First-principles data

ZnCu2SiSe2S2 (C2)
functional: DFT (r2SCAN)
crystallographic density Dx: 4.73 g/cc
signed distance to the hull of all other phases (positive above): 10 meV per atom
E_coh: 3.69 eV/atom

CuGeAsTe (Pmn21)
functional: DFT (r2SCAN)
crystallographic density Dx: 5.78 g/cc
signed distance to the hull of all other phases (positive above): 15 meV per atom
E_coh: 3.31 eV/atom
DOS at EF: 0.14 per eV per atom

hexagonal strontium aluminate (P6322)
functional: DFT (r2SCAN)
crystallographic density Dx: 3.49 g/cc
signed distance to the hull of all other phases (positive above): 45 meV per atom
E_coh: 6.18 eV/atom

Sc4GeS3 (C2/m)
functional: r²SCAN+rVV10
crystallographic density Dx: 3.93 g/cc
signed distance to the hull of all other phases (positive above): 12 meV per atom
E_coh: 5.64 eV/atom
DOS at EF: 0.35 per eV per atom

orthorhombic perovskite strontium hafnate (Pnma), non-spin-polarized
functional: DFT (r2SCAN)
crystallographic density Dx: 7.64 g/cc
E_coh: 6.99 eV/atom
lab value: SrHfO3 (orthorhombic perovskite, Pnma): density = 7.6 g/cm³

PbCu16Hg7Ge8S32 (Cm)
functional: r²SCANh
crystallographic density Dx: 5.48 g/cc
signed distance to the hull of all other phases (positive above): 9 meV per atom

BaSrZnWO6 (I-4)
functional: DFT (r2SCAN)
crystallographic density Dx: 7.28 g/cc
E_coh: 5.71 eV/atom

Ru2P (Pnma), no spin
functional: DFT (r2SCAN)
crystallographic density Dx: 9.82 g/cc
E_coh: 5.77 eV/atom
DOS at EF: 0.674 per eV per atom
lab value: Ru2P (Pnma): density = 9.855 g/cm³ (x-ray)

GaMnCo2 (P4/mmm)
functional: DFT (r2SCAN)
crystallographic density Dx: 8.75 g/cc
signed distance to the hull of all other phases (positive above): 45 meV per atom
E_coh: 4.06 eV/atom
DOS at EF: 0.66 per eV per atom

AuNiZr (Pnma)
functional: DFT (r2SCAN)
crystallographic density Dx: 11.59 g/cc
signed distance to the hull of all other phases (positive above): 62 meV per atom
E_coh: 5.09 eV/atom
DOS at EF: 0.57 per eV per atom

In2Sc2N (R-3m)
functional: r²SCAN+rVV10
crystallographic density Dx: 5.90 g/cc
signed distance to the hull of all other phases (positive above): 112 meV per atom
E_coh: 4.79 eV/atom
DOS at EF: 0.57 per eV per atom

CaRb4Br6 (R-3c)
functional: DFT (r2SCAN)
crystallographic density Dx: 3.43 g/cc
signed distance to the hull of all other phases (positive above): -11 meV per atom
E_coh: 3.29 eV/atom

AlAgSiSe4 (I-4)
functional: r²SCAN+rVV10
crystallographic density Dx: 4.55 g/cc
signed distance to the hull of all other phases (positive above): 6 meV per atom
E_coh: 3.84 eV/atom

cadmium indium selenide (I-42m)
functional: r²SCAN+rVV10
crystallographic density Dx: 5.49 g/cc
signed distance to the hull of all other phases (positive above): -24 meV per atom
E_coh: 3.19 eV/atom
lab value: CdIn2Se4 (tetragonal pseudocubic, P-42m): density = 5.54 g/cm³

Cs2PtC2H (Imm2)
functional: DFT (r2SCAN)
crystallographic density Dx: 5.46 g/cc
E_coh: 4.17 eV/atom
DOS at EF: 0.206 per eV per atom

IrYBa2O6 (Fm-3m)
functional: DFT (r2SCAN)
crystallographic density Dx: 7.42 g/cc
signed distance to the hull of all other phases (positive above): -54 meV per atom
E_coh: 5.87 eV/atom
DOS at EF: 0.30 per eV per atom

magnesium orthogermanate (Imma)
functional: DFT (r2SCAN)
crystallographic density Dx: 4.26 g/cc
signed distance to the hull of all other phases (positive above): 52 meV per atom
E_coh: 5.18 eV/atom
lab value: Mg2GeO4 (olivine, Pnma): density = 4.04 g/cm³

V3Ca5O12 (Pnma)
functional: r²SCAN+U
crystallographic density Dx: 3.22 g/cc
signed distance to the hull of all other phases (positive above): -4 meV per atom
DOS at EF: 0.44 per eV per atom

Sc4BSe3 (R-3m)
functional: r²SCAN+rVV10
crystallographic density Dx: 4.67 g/cc
signed distance to the hull of all other phases (positive above): 140 meV per atom
E_coh: 5.39 eV/atom
DOS at EF: 0.58 per eV per atom

Al5Ti2Hf (I4/mmm)
functional: DFT (r2SCAN)
crystallographic density Dx: 5.17 g/cc
signed distance to the hull of all other phases (positive above): 15 meV per atom
E_coh: 4.68 eV/atom
DOS at EF: 0.53 per eV per atom

Ni4La2GeSb3 (P-4m2)
functional: DFT (r2SCAN)
crystallographic density Dx: 8.14 g/cc
signed distance to the hull of all other phases (positive above): 16 meV per atom
E_coh: 4.53 eV/atom
DOS at EF: 0.49 per eV per atom

Na5RbAs2 (Immm)
functional: r²SCAN+rVV10
crystallographic density Dx: 2.31 g/cc
signed distance to the hull of all other phases (positive above): 47 meV per atom
E_coh: 2.06 eV/atom

K2Te5 (C2/m)
functional: DFT (r2SCAN)
crystallographic density Dx: 4.46 g/cc
signed distance to the hull of all other phases (positive above): -14 meV per atom
E_coh: 2.49 eV/atom

GeSi7 (P-43m)
functional: r²SCAN+rVV10
crystallographic density Dx: 2.75 g/cc
signed distance to the hull of all other phases (positive above): 4 meV per atom
E_coh: 4.72 eV/atom